Computed values

DFT-HSE06 gives Pca21-phase Hf0.5Zr0.5O2 doped with 3.12% Y and 3.12% Sc (cation-site basis) and containing 1.56% compensating O vacancies (O-site basis) (0 GPa, Hf15Zr15YScO63 quasirandom supercell, single configuration) (remark: not checked against measurements) a K_VRH of 210 GPa and a G_H of 106 GPa.
r2SCAN+rVV10 gives Tb-doped, O-deficient tetragonal Hf0.5Zr0.5O2 (P42/nmc) with Tb on 12.5% of cation sites and compensating vacancies on 3.12% of O sites (0 GPa, Hf14Zr14Tb4O62 quasirandom supercell, single configuration) (remark: not checked against measurements; the tetragonal cell is distorted, and is tetragonal only on average; nearer to cubic than to tetragonal) a K_VRH of 219 GPa and a G_H of 82 GPa.
r2SCAN+rVV10 predicts that Hf0.5Zr0.5O2 (polar orthorhombic, No. 29) doped with In and Ta on 3.12% and 3.12% of the cation sites respectively (0 GPa, Hf15Zr15InTaO64 quasirandom supercell, single configuration) (remark: not checked against measurements) has a K_VRH of 217 GPa and a G_H of 113 GPa.
DFT-r2SCAN predicts that polar orthorhombic (Pca21) HfO2 with uncompensated vacancies on 4.69% of the O sites (stress-free, Hf32O61 cell) (remark: not checked against measurements) has a K_VRH of 209 GPa and a G_H of 114 GPa.
DFT-r2SCAN predicts that o-ZrO2:Ge (Pca2₁, 12.5% of cations) with the dopants filling successive neighbouring cation planes stacked along [100] (Zr28Ge4O64 supercell, zero stress) (remark: not checked against measurements) has a K_VRH of 195 GPa and a G_H of 94 GPa.
DFT (LDA) predicts that polar orthorhombic (Pca21) HfO2 with Zr on 25% of the cation sites, with the dopants filling adjacent cation planes in turn, normal to the polar phase's b axis (stress-free, Hf24Zr8O64 cell) (remark: not checked against measurements) has a K_VRH of 236 GPa and a G_H of 118 GPa.
DFT (LDA) predicts that polar orthorhombic (Pca2_1) HfO2, Y on 6.25% of cation sites, compensating O vacancies on 1.56% of O sites, uncompensated O vacancies on 3.12% of O sites (0 GPa, Hf30Y2O61 quasirandom supercell, single configuration) (remark: not checked against measurements; an electronic state is unsure) has a K_VRH of 220 GPa and a G_H of 107 GPa.
DFT-HSE06 gives Pca2_1 Hf0.5Zr0.5O2:Si with 6.25% Si on the cation sublattice and 3.12% uncompensated O vacancies on the O sublattice (0 GPa, Hf15Zr15Si2O62 quasirandom supercell, single configuration) (remark: not checked against measurements; the polar phase is strongly distorted; uncertain, as one strain is very soft) a K_VRH of 145 GPa and a G_H of 57 GPa.
DFT-r2SCAN gives polar Pca2₁ HfO2 containing Fe on 12.5% of cation sites together with compensating O-site vacancies on 3.12% of O sites (0 GPa, Hf28Fe4O62 quasirandom supercell, single configuration) (remark: not checked against measurements) a K_VRH of 184 GPa and a G_H of 89 GPa.